Calculated properties

Sr6ScGaB6O18 (space group R-3, no. 148) by DFT-r2SCAN → G-modulus 53 GPa, modulus of elasticity in tension 134 GPa
skutterudite Sn3Ir2S3 (space group R-3) by DFT-HSE06 → calculated band gap 1.30 eV
PdH4 (space group I4/mmm, no. 139) by DFT-r2SCAN → calculated band gap 0.00 eV
alpha-PbO2-type germanium(IV) oxide by DFT-PBEsol → ΔEf -1.71 eV/atom [expt.: GeO2 (phase not stated): formation enthalpy -580 kJ/mol (298 K)]
In3HgC2 (space group Pmma, no. 51) by DFT-r2SCAN → ΔEf 0.04 eV/atom
Cu6Ge19O32(001) (space group P2/m, no. 10) by DFT-r2SCAN → surface energy 0.39 J m⁻²
Ga4O3N2 (space group P63/mmc, no. 194), temperature: 300 by Boltzmann equation in PET-MAD, on a structure that the potential relaxed and DFT didn't → orientationally averaged κph at T = 300 K from the BTE with MLIP force constants 9.32 W/m·K, largest principal value of the lattice thermal conductivity tensor at 300 K (machine learning interatomic potential, phonon BTE) 10.66 W/m·K, lattice thermal conductivity along the least conductive direction at 300 K (BTE, machine-learned potential) 6.64 W/m·K, highest-to-lowest directional ratio of lattice thermal conductivity κl at 300 K obtained by solving the BTE with a machine learning potential (MLP) 1.61, MLIP-BTE average κ_lat at 300 K with no isotope scattering 9.50 W/m·K, MLIP-BTE average phonon linewidth normalized by frequency at 300 K 2.88 %
Zn2BaSe3 (space group Pmn21, no. 31) by DFT-HSE06 → calculated smallest direct gap 2.45 eV
Ba2AuAs (space group Fm-3m), temperature: 300, mass of: Ba, mass: 226.0 by Boltzmann equation in r²SCAN+rVV10, with Ba's mass set to 226 → orientation-averaged phonon thermal conductivity at 300 K from the Boltzmann transport equation using r²SCAN and a modified mass for one element 1.02 W/m·K, largest eigenvalue of κ_lat (r2SCAN, phonon BTE, T = 300 K, one element's mass altered) 1.02 W/m·K, minimum over directions of the lattice thermal conductivity κl at 300 K from r2SCAN Boltzmann transport with mass substitution on one element 1.02 W/m·K, κL,max/κL,min at 300 K (r²SCAN, BTE, mass of one element modified) 1.00, direction-averaged κL at 300 K without isotope scattering (r2SCAN phonon BTE, modified atomic mass for one element) 1.02 W/m·K, mean relative phonon linewidth at 300 K (BTE, r2SCAN, one element's mass changed) 2.61 %
Be2TiHfSi2 (space group P-3m1, no. 164) by DFT-r2SCAN → electron-phonon resistivity at 300 K 16.0 μΩ cm
NiFeCa2H6 (space group Fm-3m, no. 225) by DFT-r2SCAN → crystal density 3.91 g cm⁻³, energy above the convex hull of competing phases 122 meV/atom, cohesion energy 3.18 eV/atom
Cd4TeSeS2 (space group I-42m, no. 121) by r²SCAN+rVV10 → G-modulus 15 GPa, modulus of elasticity in tension 40 GPa